{"compound": "reaction SiCH3* + H* → CH4* + Si* on Si-terminated NiSi2(111)", "method": "harmonic transition-state theory on r2SCAN+rVV10//rev-vdW-DF2", "remark": "the same calculation in rev-vdW-DF2 missed its lab check on barriers", "log10 of the forward rate constant in s⁻¹ (200 °C, per site at unit coverages)": -7.2, "log10 of the forward rate constant in s⁻¹ (300 °C, per site at unit coverages)": -3.6, "log10 of the forward rate constant in s⁻¹ (400 °C, per site at unit coverages)": -1.0, "log10 of the backward rate constant in s⁻¹ (300 °C, per site at unit coverages)": -4.2}
{"compound": "gas-phase reaction ZrF → Zr + F", "method": "a collision-limit estimate on CCSD(T)//PBE0-D3(BJ)", "remark": "not checked against measurements; a ground state's spin is unsure; spin-orbit coupling is treated only roughly", "log10 of an upper bound on the high-pressure rate constant in s⁻¹ (200 °C)": -52.7, "log10 of an upper bound on the high-pressure rate constant in s⁻¹ (300 °C)": -40.8, "log10 of an upper bound on the high-pressure rate constant in s⁻¹ (400 °C)": -32.5}
{"compound": "layer of Cl adatoms on the N-terminated ε-TaN(10-11) surface", "system": "in-plane cell area 1.12 nm²", "method": "rev-vdW-DF2", "remark": "the surface itself rearranges; lies above a mixture of thinner and denser layers in rev-vdW-DF2", "work function (11.6 per nm²) [eV]": 5.70, "mean Bader charge per adsorbate (11.6 per nm²) [e]": -0.54}
{"compound": "a 4-atom Mo cluster on bare GaN(10-10)", "system": "lowest heaped or upright form", "method": "r2SCAN+rVV10", "shortest Mo-Mo distance within the cluster [Å]": 2.06, "shortest distance to a surface N atom [Å]": 2.24, "net Bader charge on the cluster [e]": 1.15, "net Hirshfeld spin moment on the cluster [μB]": 0.2, "adhesion energy against the free cluster frozen in this shape (positive if bound) [eV]": 7.61}
{"compound": "gas-phase reaction MoOF4 + SiH(OSiH3)3 → Mo(Si(OSiH3)3)(OH)F4", "system": "second reactant: a molecular model of a hydride; surface modeled: silica", "method": "PBE0-D3(BJ)//ωB97X-D3(BJ)", "remark": "not checked against measurements", "activation enthalpy at 298 K (from separated reactants, singlet path) [kJ/mol]": 205.0}
{"compound": "sandwich of non-crystalline Al2O3 between TiN(001) slabs (oxygen content raised by 5.2 atoms per nm²)", "system": "O atom (bonded to 3 Al at 1.78 to 1.82 Å; 2.7 Å from the defect's centre; 3.8 Å into the amorphous Al2O3 from the electrode's outer plane) at an O vacancy (3.9 Å into the amorphous Al2O3 from the electrode's outer plane) in a stack", "method": "r2SCAN ΔSCF", "remark": "atoms' shifts narrowly missed their lab check; one small model of the interface; the stack has a lower, rebuilt form", "core-level O 1s binding-energy shift (relative to the same atom without the defect) [eV]": 0.76}
{"compound": "amorphous InGaZnO4 (cooled at 3 K/ps)", "system": "O atom (bonded to 3 In and 1 Ga; 2.80 Å from the defect) at an O vacancy holding one H (charge +1; as H on metal; the missing O was bonded to 3 In and 1 Zn; nearest metals Zn at 2.0 Å, In at 2.0 Å, In at 2.7 Å, In at 3.1 Å and Ga at 3.3 Å)", "method": "r2SCAN", "remark": "not checked against measurements; a learned potential made the glass; without the cell's charged background, about 0.2 eV higher per unit of positive charge; with the core hole its sign may differ", "initial-state O 1s binding-energy shift (relative to its element's mean in the defect-free film) [eV]": 0.41, "initial-state O 1s binding-energy shift (relative to the same atom without the defect) [eV]": 0.03}
{"compound": "bare AlN (10-10) substrate", "system": "N atom (bonded to H and 2 C, and to Al of the surface; donating an H bond to N) of intact adsorbed HNMe2, surface coverage 1.08 nm⁻²", "method": "r2SCAN ΔSCF on r2SCAN+rVV10 geometries", "remark": "its lab check passed, but had no case like this", "core-level N 1s binding energy (from the vacuum level of the adsorbate-free surface, calibrated to one measured line) [eV]": 405.29, "core-level N 1s binding-energy shift (relative to the substrate's own line) [eV]": 4.18, "initial-state part of the N 1s shift (relative to the substrate's own line) [eV]": 3.15, "final-state (screening) part of the N 1s shift (relative to the substrate's own line) [eV]": 1.03}
{"compound": "the aqueous equilibrium [Co(H2O)6]³⁺ + C2H4O7P2⁴⁻ ⇌ [Co(C2H4O7P2)(H2O)3]⁻ + 3 H2O", "system": "ligand, in any protonation state: 1-hydroxyethane-1,1-diphosphonate", "method": "r2SCAN-D4/SMD//B3LYP-D4 with 12 explicit outer waters", "remark": "the same calculation in ωB97M-V/SMD missed its lab check; the method's mean absolute error on like measurements is 1.9 log units; a ligand is largely a radical, so the oxidation state is only formal", "log10 of the binding constant at 25 °C": 20.6}
{"compound": "bare anatase TiO2(101)", "system": "etch step CCl4(g) → CCl3 (near the surface, with no covalent bond to it) + Cl (on 1 Ti), where the CCl3 is held as a cation (CCl4 breaking its C-Cl bond), surface area of 1.16 nm² per cell", "method": "r2SCAN+rVV10", "remark": "not checked against measurements; the saddle may be that of another motion", "activation barrier (from the adsorbed state) [eV]": 1.23, "transition-state energy (relative to the separated reactants) [eV]": 0.63, "reverse barrier [eV]": 0.16, "overall barrier (largest rise from any state to a later one) [eV]": 1.23}
{"compound": "cubic Y2O3", "space_group": "Ia-3, cubic", "system": "hafnium replacing yttrium (HfY), ground-state configuration in each charge state", "method": "DD-r2SCAN", "remark": "not checked against measurements", "relaxation volume (charge -1, Fermi level at the valence band top) [Å³]": -0.9, "relaxation volume (charge -1, Fermi level at the conduction band bottom) [Å³]": -5.6, "slope of the formation energy with tensile biaxial strain in the (001) plane (charge -1, Fermi level at the valence band top, minimum over orientations) [meV/%]": 1, "slope of the formation energy with tensile biaxial strain in the (001) plane (charge -1, Fermi level at the valence band top, maximum over orientations) [meV/%]": 14, "slope of the formation energy with tensile strain under uniaxial stress along [110] (charge -1, Fermi level at the valence band top, minimum over orientations) [meV/%]": -33, "slope of the formation energy with tensile strain under uniaxial stress along [110] (charge -1, Fermi level at the valence band top, maximum over orientations) [meV/%]": 44}
{"compound": "gas-phase electron-impact dissociative ionization e + Ru(C6H6)2 → Ru(C6H6)⁺ + C6H6 + 2e", "method": "PBE0-D3(BJ)//ωB97X-D3(BJ)", "remark": "not checked against measurements", "thermochemical threshold energy at 0 K [eV]": 8.17}